r²SCAN gives a Ga atom (bonded to 4 O; 3.48 Å from the defect) at an O vacancy holding one H (charge +1; as H on metal; the missing O was bonded to 2 In and 2 Zn; nearest metals Zn at 2.0 Å, In at 2.1 Å, In at 2.4 Å, Zn at 2.5 Å and Zn at 3.5 Å) in amorphous indium gallium zinc oxide with an atomic ratio of In:Ga:Zn = 2:1:3 (remark: not checked against measurements; a learned potential made the glass; without the cell's charged background, about 0.2 eV higher per unit of positive charge; with the core hole its sign may differ) an initial-state contribution to the Ga 1s binding energy shift from the average over Ga atoms in the defect-free film of 0.27 eV and a change in the atom's initial-state Ga 1s binding energy on introducing the defect of 0.05 eV.
r²SCAN predicts that a Ga atom (bonded to 4 O; 2.35 Å from the defect) at interstitial H (charge -1; as a hydroxyl; nearest metals Ga at 2.4 Å, Ga at 2.6 Å, Ga at 2.6 Å, Zn at 2.7 Å and Zn at 2.8 Å) in amorphous indium gallium zinc oxide with an atomic ratio of In:Ga:Zn = 1:1:4 (remark: not checked against measurements; a learned potential made the glass; it may ionize in a larger cell; metals trap two of the electrons, and in HSE06 such forms are almost never as stable as charge +1; includes a lasting rearrangement of the glass; without the cell's charged background, about 0.2 eV higher per unit of positive charge; with the core hole its sign may differ) has an initial-state contribution to the Ga 1s binding energy shift from the average over Ga atoms in the defect-free film of 0.32 eV and a change in the atom's initial-state Ga 1s binding energy on introducing the defect of 0.14 eV.
r²SCAN predicts that a Ga atom (bonded to 4 O and 1 H; to 4 O without the defect; 1.75 Å from the defect) at an O vacancy with one H 3.6 Å away (charge -1; as H on metal; the missing O was bonded to 2 Ga and 1 Zn; the metals nearest to the vacant site are Ga at 1.5 Å, Ga at 1.6 Å, Zn at 2.1 Å, Ga at 3.2 Å and Ga at 3.2 Å) in non-crystalline Ga-Zn oxide of metal composition Ga:Zn = 2:1 (remark: not checked against measurements; a learned potential made the glass; metals trap two of the electrons; includes a lasting rearrangement of the glass; without the cell's charged background, about 0.2 eV higher per unit of positive charge; with the core hole its sign may differ) has an initial-state contribution to the Ga 1s binding energy shift from the average over Ga atoms in the defect-free film of -0.06 eV and a change in the atom's initial-state Ga 1s binding energy on introducing the defect of 0.26 eV.
r²SCAN gives a Ga atom (with a share of the trapped electrons; neighbours O at 1.89, 1.92 and 2.00 Å; nearest metal In at 2.75 Å; 1.61 Å from the defect) at an O vacancy with one H 2.3 Å away (charge -1; as H on metal; the missing O was bonded to 1 In, 2 Ga and 1 Zn; the metals nearest to the vacant site are Ga at 1.6 Å, In at 1.7 Å, Ga at 2.5 Å, Zn at 2.6 Å and In at 3.7 Å) in amorphous indium gallium zinc oxide with an atomic ratio of In:Ga:Zn = 1:2:1 (remark: not checked against measurements; a learned potential made the glass; metals trap two of the electrons, and in HSE06 such forms are almost never as stable as charge +1; without the cell's charged background, about 0.2 eV higher per unit of positive charge; with the core hole its sign may differ) an initial-state contribution to the Ga 1s binding energy shift from the average over Ga atoms in the defect-free film of -0.33 eV and a change in the atom's initial-state Ga 1s binding energy on introducing the defect of -0.06 eV.
r²SCAN predicts that a Ga atom (bonded to 4 O; 3.17 Å from the defect) at interstitial H (charge -1; as a hydroxyl; nearest metals Zn at 2.4 Å, Ga at 2.4 Å, Zn at 2.4 Å, Zn at 2.6 Å and Ga at 3.2 Å) in amorphous Ga-Zn oxide (Ga:Zn = 1:1) (remark: not checked against measurements; a learned potential made the glass; metals trap two of the electrons; includes a lasting rearrangement of the glass; without the cell's charged background, about 0.2 eV higher per unit of positive charge; with the core hole its sign may differ) has an initial-state contribution to the Ga 1s binding energy shift from the average over Ga atoms in the defect-free film of 0.13 eV and a change in the atom's initial-state Ga 1s binding energy on introducing the defect of -0.04 eV.
r²SCAN gives a Ga atom (bonded to 4 O; 2.77 Å from the defect) at interstitial H (charge -1; as a hydroxyl; nearest metals In at 2.6 Å, Zn at 2.6 Å, In at 2.7 Å, Ga at 2.8 Å and Ga at 3.0 Å) in amorphous indium gallium zinc oxide with an atomic ratio of In:Ga:Zn = 3:2:1 (remark: not checked against measurements; a learned potential made the glass; it may ionize in a larger cell; metals trap two of the electrons, and in HSE06 such forms are almost never as stable as charge +1; without the cell's charged background, about 0.2 eV higher per unit of positive charge; with the core hole its sign may differ) an initial-state contribution to the Ga 1s binding energy shift from the average over Ga atoms in the defect-free film of -0.17 eV and a change in the atom's initial-state Ga 1s binding energy on introducing the defect of 0.10 eV.
r²SCAN gives a Ga atom (bonded to 4 O; 2.59 Å from the defect) at an O vacancy (charge +2; the missing O was bonded to 3 Ga; nearest metals Ga at 1.8 Å, Ga at 2.4 Å, Ga at 2.6 Å, Ga at 2.9 Å and Ga at 3.3 Å) in amorphous Ga-Zn oxide (Ga:Zn = 5:1) (remark: not checked against measurements; a learned potential made the glass; includes a lasting rearrangement of the glass; without the cell's charged background, about 0.2 eV higher per unit of positive charge; with the core hole its sign may differ) an initial-state contribution to the Ga 1s binding energy shift from the average over Ga atoms in the defect-free film of 0.39 eV and a change in the atom's initial-state Ga 1s binding energy on introducing the defect of 0.04 eV.
r²SCAN gives a Ga atom (bonded to 6 O; 3.63 Å from the defect) at an O vacancy holding one H (charge -1; as H on metal; the missing O was bonded to 1 In and 2 Ga; nearest metals Ga at 1.8 Å, In at 2.1 Å, Ga at 2.4 Å, In at 3.0 Å and Ga at 3.6 Å) in amorphous In-Ga oxide (In:Ga = 1:2) (remark: not checked against measurements; a learned potential made the glass; it may ionize in a larger cell; metals trap two of the electrons, and in HSE06 such forms are almost never as stable as charge +1; without the cell's charged background, about 0.2 eV higher per unit of positive charge; with the core hole its sign may differ) an initial-state contribution to the Ga 1s binding energy shift from the average over Ga atoms in the defect-free film of 0.03 eV and a change in the atom's initial-state Ga 1s binding energy on introducing the defect of -0.03 eV.
r²SCAN predicts that a Ga atom (bonded to 4 O; 3.12 Å from the defect) at an O vacancy (charge +2; the missing O was bonded to 2 Ga and 2 Zn; nearest metals Ga at 1.7 Å, Zn at 2.1 Å, Ga at 2.5 Å, Zn at 2.7 Å and Ga at 3.1 Å) in InGaZnO4 (amorphous, low density, 4.75 g/cm³) (remark: not checked against measurements; a learned potential made the glass; includes a lasting rearrangement of the glass; without the cell's charged background, about 0.2 eV higher per unit of positive charge; with the core hole its sign may differ) has an initial-state contribution to the Ga 1s binding energy shift from the average over Ga atoms in the defect-free film of 0.12 eV and a change in the atom's initial-state Ga 1s binding energy on introducing the defect of 0.26 eV.
r²SCAN gives a Ga atom (bonded to 4 O; 3.58 Å from the defect) at an O vacancy (charge +2; the missing O was bonded to 2 Ga and 1 Zn; nearest metals Ga at 2.1 Å, Ga at 2.4 Å, Ga at 2.8 Å, Ga at 3.0 Å and Zn at 3.2 Å) in amorphous indium gallium zinc oxide with an atomic ratio of In:Ga:Zn = 1:4:1 (remark: not checked against measurements; a learned potential made the glass; without the cell's charged background, about 0.2 eV higher per unit of positive charge; with the core hole its sign may differ) an initial-state contribution to the Ga 1s binding energy shift from the average over Ga atoms in the defect-free film of 0.55 eV and a change in the atom's initial-state Ga 1s binding energy on introducing the defect of 0.20 eV.
r²SCAN predicts that a Ga atom (bonded to 5 O; 3.17 Å from the defect) at an O vacancy holding two H (charge 0; as two H on metals; the missing O was bonded to 1 In and 2 Ga; nearest metals Ga at 1.6 Å, Ga at 2.1 Å, In at 2.4 Å, Ga at 3.2 Å and Ga at 3.6 Å) in non-crystalline In-Ga oxide of metal composition In:Ga = 1:5 (remark: not checked against measurements; a learned potential made the glass; with the core hole its sign may differ) has an initial-state contribution to the Ga 1s binding energy shift from the average over Ga atoms in the defect-free film of 0.03 eV and a change in the atom's initial-state Ga 1s binding energy on introducing the defect of 0.01 eV.
r²SCAN gives a Ga atom (neighbours O at 1.85, 1.86 and 1.93 Å; H at 1.57 Å; nearest metal Zn at 3.02 Å; 1.57 Å from the defect) at an O vacancy holding two H (charge 0; as two H on metals; the missing O was bonded to 1 Ga and 3 Zn; nearest metals Ga at 1.7 Å, Zn at 2.2 Å, Zn at 2.4 Å, Zn at 2.5 Å and Zn at 3.3 Å) in non-crystalline Ga-Zn oxide of metal composition Ga:Zn = 1:2 (remark: not checked against measurements; a learned potential made the glass; includes a lasting rearrangement of the glass; with the core hole its sign may differ) an initial-state contribution to the Ga 1s binding energy shift from the average over Ga atoms in the defect-free film of 0.25 eV and a change in the atom's initial-state Ga 1s binding energy on introducing the defect of 0.30 eV.
r²SCAN gives a Ga atom (bonded to 4 O; to 5 O without the defect; 2.42 Å from the defect) at an O vacancy holding two H (charge 0; as two H on metals; the missing O was bonded to 3 Ga; nearest metals Ga at 1.6 Å, Ga at 2.1 Å, Ga at 2.4 Å, In at 3.3 Å and Ga at 3.4 Å) in non-crystalline In-Ga oxide of metal composition In:Ga = 1:1 (remark: not checked against measurements; a learned potential made the glass; includes a lasting rearrangement of the glass; with the core hole its sign may differ) an initial-state contribution to the Ga 1s binding energy shift from the average over Ga atoms in the defect-free film of 0.20 eV and a change in the atom's initial-state Ga 1s binding energy on introducing the defect of 0.22 eV.
r²SCAN predicts that a Ga atom (bonded to 4 O; 3.92 Å from the defect) at an O vacancy with one H 2.8 Å away (charge -1; as H on metal; the missing O was bonded to 3 In; the metals nearest to the vacant site are In at 1.9 Å, In at 2.0 Å, In at 2.5 Å, In at 3.1 Å and In at 3.2 Å) in amorphous indium gallium zinc oxide with an atomic ratio of In:Ga:Zn = 4:2:3 (remark: not checked against measurements; a learned potential made the glass; metals trap two of the electrons, and in HSE06 such forms are almost never as stable as charge +1; without the cell's charged background, about 0.2 eV higher per unit of positive charge; with the core hole its sign may differ) has an initial-state contribution to the Ga 1s binding energy shift from the average over Ga atoms in the defect-free film of 0.00 eV and a change in the atom's initial-state Ga 1s binding energy on introducing the defect of -0.02 eV.
r²SCAN predicts that a Ga atom (neighbours O at 1.80, 1.89 and 1.92 Å; H at 1.59 and 2.01 Å; nearest metal Ga at 2.91 Å; 1.59 Å from the defect) at an O vacancy holding two H (charge 0; as two H on metals; the missing O was bonded to 2 In and 1 Ga; nearest metals Ga at 1.8 Å, In at 2.1 Å, In at 2.5 Å, Ga at 3.0 Å and Zn at 3.0 Å) in amorphous In-Ga-Zn oxide (In:Ga:Zn = 2:3:1) (remark: not checked against measurements; a learned potential made the glass; with the core hole its sign may differ) has an initial-state contribution to the Ga 1s binding energy shift from the average over Ga atoms in the defect-free film of 0.33 eV and a change in the atom's initial-state Ga 1s binding energy on introducing the defect of 0.46 eV.
r²SCAN gives a Ga atom (bonded to 4 O; 3.51 Å from the defect) at an O vacancy holding one H (charge -1; as H on metal; the missing O was bonded to 1 In, 1 Ga and 2 Zn; nearest metals In at 1.7 Å, Zn at 2.1 Å, Zn at 2.2 Å, Ga at 2.6 Å and Ga at 3.5 Å) in amorphous In-Ga-Zn oxide (In:Ga:Zn = 1:1:2) (remark: not checked against measurements; a learned potential made the glass; metals trap two of the electrons, and in HSE06 such forms are almost never as stable as charge +1; without the cell's charged background, about 0.2 eV higher per unit of positive charge; with the core hole its sign may differ) an initial-state contribution to the Ga 1s binding energy shift from the average over Ga atoms in the defect-free film of 0.70 eV and a change in the atom's initial-state Ga 1s binding energy on introducing the defect of 0.12 eV.
r²SCAN predicts that a Ga atom (with a share of the trapped electrons; neighbours O at 1.96, 2.00, 2.03 and 2.22 Å; nearest metal Ga at 2.48 Å; 1.63 Å from the defect) at an O vacancy holding one H (charge -1; as H on metal; the missing O was bonded to 1 In, 2 Ga and 1 Zn; nearest metals Ga at 1.6 Å, Ga at 1.6 Å, Zn at 2.1 Å, In at 2.1 Å and In at 3.7 Å) in amorphous indium gallium zinc oxide with an atomic ratio of In:Ga:Zn = 2:1:1 (remark: not checked against measurements; a learned potential made the glass; it may ionize in a larger cell; metals trap two of the electrons, and in HSE06 such forms are almost never as stable as charge +1; without the cell's charged background, about 0.2 eV higher per unit of positive charge; with the core hole its sign may differ) has an initial-state contribution to the Ga 1s binding energy shift from the average over Ga atoms in the defect-free film of 0.38 eV and a change in the atom's initial-state Ga 1s binding energy on introducing the defect of 0.07 eV.
r²SCAN predicts that a Ga atom (bonded to 5 O; 3.73 Å from the defect) at interstitial H (charge +1; as a hydroxyl; nearest metals In at 2.6 Å, In at 2.6 Å, In at 2.7 Å, In at 2.7 Å and In at 2.8 Å) in amorphous indium gallium zinc oxide with an atomic ratio of In:Ga:Zn = 5:1:3 (remark: not checked against measurements; a learned potential made the glass; without the cell's charged background, about 0.2 eV higher per unit of positive charge; with the core hole its sign may differ) has an initial-state contribution to the Ga 1s binding energy shift from the average over Ga atoms in the defect-free film of -0.30 eV and a change in the atom's initial-state Ga 1s binding energy on introducing the defect of -0.04 eV.
r²SCAN gives a Ga atom (bonded to 4 O; 3.03 Å from the defect) at interstitial H (charge -1; as a hydroxyl; nearest metals Ga at 2.6 Å, In at 2.7 Å, In at 2.7 Å, In at 2.8 Å and Ga at 3.0 Å) in non-crystalline In-Ga oxide of metal composition In:Ga = 2:1 (remark: not checked against measurements; a learned potential made the glass; it may ionize in a larger cell; metals trap two of the electrons, and in HSE06 such forms are almost never as stable as charge +1; without the cell's charged background, about 0.2 eV higher per unit of positive charge; with the core hole its sign may differ) an initial-state contribution to the Ga 1s binding energy shift from the average over Ga atoms in the defect-free film of 0.17 eV and a change in the atom's initial-state Ga 1s binding energy on introducing the defect of 0.17 eV.
r²SCAN gives a Ga atom (bonded to 4 O; to 5 O without the defect; 3.59 Å from the defect) at an O vacancy (charge +2; the missing O was bonded to 2 In and 2 Ga; nearest metals Ga at 2.2 Å, Ga at 2.3 Å, In at 2.3 Å, In at 2.4 Å and Ga at 3.6 Å) in non-crystalline In-Ga oxide of metal composition In:Ga = 3:1 (remark: not checked against measurements; a learned potential made the glass; without the cell's charged background, about 0.2 eV higher per unit of positive charge; with the core hole its sign may differ) an initial-state contribution to the Ga 1s binding energy shift from the average over Ga atoms in the defect-free film of 0.05 eV and a change in the atom's initial-state Ga 1s binding energy on introducing the defect of 0.09 eV.
r²SCAN gives a Ga atom (neighbours O at 1.84, 1.86 and 1.87 Å; H at 1.62 Å; nearest metal Zn at 3.04 Å; 1.62 Å from the defect) at an O vacancy holding one H (charge -1; as H on metal; the missing O was bonded to 2 Ga and 1 Zn; nearest metals Ga at 1.6 Å, Zn at 2.0 Å, Ga at 2.9 Å, Zn at 3.0 Å and Zn at 3.3 Å) in amorphous Ga-Zn oxide (Ga:Zn = 1:5) (remark: not checked against measurements; a learned potential made the glass; metals trap two of the electrons, and in HSE06 such forms are almost never as stable as charge +1; without the cell's charged background, about 0.2 eV higher per unit of positive charge; with the core hole its sign may differ) an initial-state contribution to the Ga 1s binding energy shift from the average over Ga atoms in the defect-free film of 0.66 eV and a change in the atom's initial-state Ga 1s binding energy on introducing the defect of 0.49 eV.